First-principles data

1. Mn substituting for Al at the Σ11 (113)[1-10] symmetric tilt grain boundary of L1₂ Al3Sc, 1.81 at/nm² of solute: DFT (r2SCAN) minimum Mn–Al separation 2.82 angstrom, minimum Mn–Sc separation 2.90 angstrom, QTAIM (Bader) atomic charge of the Mn solute -0.32 e, extra boundary-normal displacement of the grains compared with the clean boundary (positive = expansion) 0.00 angstrom, manganese solute magnetic moment 3.84 μB